GFN1-xTB (tight binding) predicts that Si2Sn (P-3m1) (fixed GeSi2 cell) has a bulk modulus of 105 GPa.